First-principles data

Task: estimate the Boltzmann equation in r2SCAN, with Os's mass set to 58.7 result for orthorhombic NiO4Os in Cmmm (temperature: 300, mass of: Os, mass: 58.7).
Answer: mean relative phonon linewidth at 300 K (BTE, r2SCAN, one element's mass changed) 1.13 %, off-diagonal share of the phonon thermal conductivity at 300 K from r2SCAN Boltzmann transport with one atomic species assigned a different mass 1.06 %, four-phonon contribution to the total scattering rate of heat-carrying phonons at 300 K with one element's mass modified (BTE, r2SCAN) 2.9 % and phonon mean free path at 50% cumulative lattice thermal conductivity at 300 K (BTE, r2SCAN, one element's mass changed) 37.7 nm

Task: estimate the r²SCAN result for trigonal Al4Ga2O9 in P-3c1.
Answer: computed bandgap 5.56 eV

Task: estimate the r²SCAN result for CaRhIn2 in Pnma.
Answer: D_calc 6.95 g/cc, energy above the convex hull of competing phases -36 meV atom⁻¹, atomization energy per atom 3.71 eV per atom and electronic density of states at the Fermi level N(E_F) 0.35 per eV per atom

Task: estimate the r²SCAN result for Ca2Ta2O7 in P21.
Answer: magnetic moment per atom 0.00 Bohr magnetons per atom

Task: estimate the r2SCAN+rVV10 result for monoclinic NaO3PbRb in P21/m.
Answer: ΔE_f -1.40 eV per atom

Task: estimate the r2SCAN+rVV10 result for tetragonal PtSiSn in P4/nmm.
Answer: D_calc 9.89 g/cc, energy above the convex hull of competing phases 76 meV atom⁻¹, atomization energy per atom 5.18 eV per atom and electronic density of states at the Fermi level N(E_F) 0.30 per eV per atom

Task: estimate the r2SCAN+rVV10 result for the (001) surface of orthorhombic SiClF3 (silicon chloride trifluoride) in Cmc21.
Answer: surface energy 0.11 J/m2

Q: What does r²SCAN give for monoclinic HNaO5Si2 in C2/m?
A: The elastic shear modulus is 19 GPa and the Young's modulus E is 47 GPa.